Simulation summary

According to GGA-PBEsol, orthorhombic CaAlMn2Bi4 (Pmm2) (same cell size and shape as CaMgMn2Bi4) has a nearest-neighbor distance averaged over all atoms of 2.890 Å.
At the PBE+D3(BJ) level, cinnabar-type HgSe (+2.25% equibiaxial strain in (0001)) (remark: doubtful) shows a nearest-neighbor distance averaged over all atoms of 2.545 Å, a minimum first-shell coordination distance d_min of Hg of 2.545 Å, a longest Hg–neighbour distance in the first coordination sphere of 2.545 Å and a strain perpendicular to the (0001) plane of -1.746 %.
At the r²SCAN level, monoclinic CdSnGe2O7 (C2) (uniaxial [100] strain of +2%, laterally clamped) shows a nearest-neighbor distance averaged over all atoms of 1.823 Å, a minimum first-shell coordination distance d_min of O of 1.743 Å and a longest O–neighbour distance in the first coordination sphere of 1.772 Å.
At the PBE+D3(BJ) level, hexagonal AlBNP (P-6m2) (shear strain of +4.5% between the [1-100] and [11-20] directions) shows a nearest-neighbor distance averaged over all atoms of 1.814 Å, a minimum first-shell coordination distance d_min of Al of 1.818 Å and a longest Al–neighbour distance in the first coordination sphere of 1.833 Å.
According to GGA-PBEsol, ScZrTaV (Pmm2) (+2.25% biaxial strain in the (001) plane, other dimensions held) has a nearest-neighbor distance averaged over all atoms of 2.889 Å, a minimum first-shell coordination distance d_min of V of 2.879 Å and a longest V–neighbour distance in the first coordination sphere of 3.435 Å.
At the GGA-PBE level, hexagonal GdCuAl (P6_3mc) (same cell size and shape as GdCuSn) shows a nearest-neighbor distance averaged over all atoms of 2.834 Å and an average distance from the Al site to its 3 nearest neighbors of 2.641 Å.
According to GGA-PBE, Al4P2AsSb (Cm) (+3% uniaxial strain along [010], other dimensions held) has a nearest-neighbor distance averaged over all atoms of 2.450 Å, a minimum first-shell coordination distance d_min of Sb of 2.630 Å and a longest Sb–neighbour distance in the first coordination sphere of 2.673 Å.
According to GGA-PBEsol, tetragonal CaNdV2O5 (P4/mmm) (same cell size and shape as BaNdV2O5) has a nearest-neighbor distance averaged over all atoms of 2.083 Å and an average distance from the Ca site to its 12 nearest neighbors of 2.765 Å.
According to GGA-PBEsol, YbZrS2F2 (P4mm) (on the lattice of EuZrS2F2) has a nearest-neighbor distance averaged over all atoms of 2.476 Å and an average distance from the Yb site to its 9 nearest neighbors of 2.663 Å.
At the GGA-PBE level, Zn2SnGeO6 (R3) (+3% biaxial strain in the (0001) plane, other dimensions held) shows a nearest-neighbor distance averaged over all atoms of 2.008 Å, a minimum first-shell coordination distance d_min of O of 1.951 Å and a longest O–neighbour distance in the first coordination sphere of 2.382 Å.
At the GGA-PBE level, Pb2MgSeTe2 (P-3m1) (on the lattice of Pb2CdSeTe2) shows a nearest-neighbor distance averaged over all atoms of 3.082 Å and an average distance from the Mg site to its 6 nearest neighbors of 3.043 Å.
According to r²SCAN, wurtzite CdS (P6_3mc) (same cell size and shape as HgS) has a nearest-neighbor distance averaged over all atoms of 2.570 Å and an average distance from the Cd site to its 4 nearest neighbors of 2.572 Å.
According to GGA-PBE, CuGaAsBr (I212121) (+3.38% shear strain between [100] and [010]) has a nearest-neighbor distance averaged over all atoms of 2.434 Å, a minimum first-shell coordination distance d_min of As of 2.346 Å and a longest As–neighbour distance in the first coordination sphere of 2.442 Å.
At the GGA-PBEsol level, a sheet of Hf2MoS6 shows a nearest-neighbor distance averaged over all atoms of 2.468 Å, a geometric thickness (center to center of the outermost atoms) of 3.015 Å, a unit cell dimension a of 3.433 Å, a b-axis lattice constant of 17.96 Å and an average distance from the Mo site to its 6 nearest neighbors of 2.442 Å.
At the LDA level, tetragonal In2GaP3 (I-4m2) (same cell size and shape as In2GaAs3) shows a nearest-neighbor distance averaged over all atoms of 2.532 Å and an average distance from the P site to its 4 nearest neighbors of 2.555 Å.
At the GGA-PBEsol level, BaMn4O8 (R-3m) (on the lattice of CaMn4O8) shows a nearest-neighbor distance averaged over all atoms of 1.925 Å and an average distance from the Ba site to its 6 nearest neighbors of 2.438 Å.